Calculated properties

BiAsO4 in I41/a, (001) surface, ending in 2 O over BiAs, from the bulk band edges
functional: HSE06
E_vac − E_VBM: 8.36 eV

diniobium trioxide (Nb2O3) in R-3, (10-11) face, terminated by O over O and 2 Nb, from the bulk band edges
functional: HSE06
E_vac − E_VBM: 4.02 eV

VB2O4 in C2/c, (100) surface, ending in B over O, from the bulk band edges
functional: r2SCAN+U
E_vac − E_VBM: 4.74 eV

Ge3TeSe2 in P3m1, (10-10) face, terminated by a half layer of GeSe over GeSe, from the bulk band edges
functional: r2SCAN+rVV10
E_vac − E_VBM: 4.72 eV